Simulation summary

With GGA-PBEsol, we obtain for Zn4W3Nb3 in #38 (biaxially strained by -1.2% in the (010) plane) a density of states within about 0.2 eV of the Fermi level of 0.403 states/eV per atom.